Calculated properties

We ran HSE06 on r2SCAN geometries on an O atom (bonded to 2 Ga and 1 Zn; 2.49 Å from the defect) at interstitial H (charge -1; as a hydroxyl; nearest metals Ga at 2.4 Å, Zn at 2.6 Å, Zn at 2.7 Å, Zn at 3.1 Å and Ga at 3.2 Å) in amorphous GaZnO_x (Ga/Zn = 2/1) (remark: such values missed their lab check; a learned potential made the glass; metals trap two of the electrons; the sign means little, as η is near 1) and found that its quadrupole coupling C_Q of ¹⁷O is 5.30 MHz.